Q: What does PET-OMat-S (machine-learned potential) give for the indium gallium aluminum arsenide In<sub>2</sub>Ga<sub>2</sub>AlAs<sub>5</sub> (No. 119)?
A: The bulk modulus is 56 GPa.

Q: What does PBEsol give for the niobium titanium carbide NbTi<sub>3</sub>C<sub>2</sub> (No. 6)?
A: The bulk modulus is 166 GPa.

Q: What does PBEsol give for ZrSrSi<sub>2</sub>O<sub>7</sub> (No. 63)?
A: The bulk modulus is 93 GPa.

Q: What does PBEsol give for Li<sub>6</sub>AsSb (No. 187)?
A: The bulk modulus is 33 GPa.

Q: What does PBEsol give for the calcium zinc bromide CaZnBr<sub>2</sub> (No. 166)?
A: The bulk modulus is 8 GPa.

Task: estimate the PBEsol result for the Sr-Pd-Zn compound SrPdZn<sub>4</sub> (No. 187).
Answer: bulk modulus 77 GPa

Q: What does MACE-MPA-0 (machine-learned potential) give for NbCaNO<sub>2</sub> (No. 99)?
A: The bulk modulus is 102 GPa.

Q: What does SevenNet-l3i5 (machine-learned potential) give for Sr3BAsO3 (P63/mmc)?
A: The bulk modulus is 56 GPa.